First-principles data

Task: estimate the DFT (r2SCAN) result for the (101) surface plane of As2MoSe (P-1).
Answer: work function 4.70 eV

Q: What does DFT (r2SCAN) give for the (01-12) surface plane of CuGa4Rh2 (R-3m)?
A: The work function is 4.54 eV.

Task: estimate the DFT (r2SCAN) result for the (110) surface of GdPd6Sn (Fm-3m).
Answer: work function 4.00 eV

Q: What does DFT (r2SCAN) give for the (11-22) surface of Y7Ga16Pb (P6/mmm)?
A: The work function is 4.05 eV.